First-principles data

Calculations on AuAg3 (Pnma, #62) with HSE12 yield a density of states within about 0.4 eV of the Fermi level of 0.209 states/eV per atom. With HSE06, we obtain for a neutral C vacancy in Y6C2N (C2/m) (36-atom cell) (remark: doubtful: the average over energy may be far from the value at the Fermi level itself, and can even change the other way) a density of states within about 0.4 eV of the Fermi level of 0.549 states/eV per atom. With PBEsol, we obtain for CaY2In9 (P4/mmm) a density of states within about 0.4 eV of the Fermi level of 0.449 states/eV per atom. Calculations on a C_B^0 center in Zr6B2CS3 (P-1, #2) (36-atom cell) with PBEsol yield a density of states within about 0.4 eV of the Fermi level of 0.333 states/eV per atom. Calculations on a neutral Ti vacancy in Zr2Ti2Se5Te3 (P1) (36-atom cell) with HSE06+D3(BJ) yield a density of states within about 0.4 eV of the Fermi level of 0.216 states/eV per atom. Calculations on an As_Ge center (3-fold site) in Ge2SbSe3 (P-1, #2) (1 in 12) with rVV10 yield a density of states within about 0.4 eV of the Fermi level of 0.217 states/eV per atom. With SCAN, we obtain for NiHf (P31m, #157) a density of states within about 0.4 eV of the Fermi level of 0.795 states/eV per atom. Calculations on Pd2Si (P-62m) with vdW-DF3-opt2 yield a density of states within about 0.4 eV of the Fermi level of 0.232 states/eV per atom.